Simulation summary

When phosphorus at the silicon position (next to 1 Ge and 3 Si) in ordered Ge0.25Si0.75 (P2/m, monoclinic) (1 out of 24) is calculated with PET-OMAD-S (machine-learned potential), the substitution energy E_sub is 0.23 eV. We ran PBE+D3(BJ) on a 2D form of niobium disulfide (P-3m1, trigonal) (3-layer) and found that its average DOS within approximately ±0.2 eV of the Fermi level is 0.557 states/eV per atom. When a (110)-oriented surface of WMoN (I41md, tetragonal) (6.0 Å thick layer) is calculated with DFT (PBE), the work function φ is 4.17 eV. When phosphorus at the sulfur position (site 3 of 4) in NbMo3S8 (Pmm2, orthorhombic) (dopant: P, 3.12%) is calculated with optB88-vdW (remark: doubtful), the average DOS within approximately ±0.4 eV of the Fermi level is 0.290 states/eV per atom.